Simulation summary

HSE06 on r2SCAN geometries gives a Ga atom (bonded to 5 O; to 4 O without the defect; 3.23 Å from the defect) at an O vacancy (charge +2; the missing O was bonded to 2 In and 2 Ga; nearest metals Ga at 1.7 Å, Ga at 2.2 Å, In at 2.5 Å, In at 2.9 Å and Ga at 3.1 Å) in amorphous In-Ga oxide (In:Ga = 1:5) (remark: such values missed their lab check; a learned potential made the glass; includes a lasting rearrangement of the glass; the sign means little, as η is near 1) a gallium-71 quadrupolar coupling C_Q of 10.8 MHz.
LAK on r2SCAN geometries gives a Ga atom (bonded to 4 O; 3.91 Å from the defect) (the lower in coupling of 2 such) at interstitial H (charge -1; as H on metal; nearest metals Ga at 1.6 Å, Ga at 1.7 Å, Ga at 2.8 Å, Ga at 3.0 Å and Ga at 3.1 Å) in amorphous GaZnO_x (Ga/Zn = 5/1) (remark: such values missed their lab check; a learned potential made the glass; usually not the lowest form at this charge) a gallium-71 quadrupolar coupling C_Q of 20.5 MHz.
HSE06 on r2SCAN geometries predicts that a Ga atom (bonded to 4 O at 1.81 to 1.93 Å) in non-crystalline Ga2O3 (pristine structure from quench run 5) (remark: such values missed their lab check; a learned potential made the glass) has a gallium-71 quadrupolar coupling C_Q of 31.7 MHz.